Calculated properties

According to DFT-r2SCAN, BaCuTe2 (P4/nmm, no. 129) has a net magnetization of 0.00 Bohr magnetons per atom.
According to DFT-r2SCAN, TaV2W2Si10 (I4/mmm, no. 139) has a net magnetization of 0.00 Bohr magnetons per atom.
At the DFT-r2SCAN level, SrCuF4 (I4/mcm, no. 140) shows a net magnetization of 0.00 Bohr magnetons per atom.
According to DFT-HSE06, Mo3As2O12 (P2_1/c, no. 14) has a net magnetization of 0.00 Bohr magnetons per atom.